DFT results

reactant-side complex (gas-phase ligand exchange, RuH2Cl2 + SiH4 → RuH3Cl + SiH3Cl), triplet; ωB97X-D3(BJ); ruthenium–chlorine distance for the bond that the reaction cleaves 2.22 Å; Mayer bond order for the ruthenium–chlorine bond that undergoes cleavage in the reaction 1.04; silicon–hydrogen distance for the bond that the reaction cleaves 1.51 Å; Mayer bond order for the silicon–hydrogen bond that undergoes cleavage in the reaction 0.81; r(Ru–H) for the bond made in the reaction 2.19 Å; Ru-H MBO (bond formed on reaction) 0.14